Ca5MgS6 (C2/m), neutral O interstitial defect, 36-atom cell, from the pure elements; DFT-PBEsol; formation energy: -0.9 eV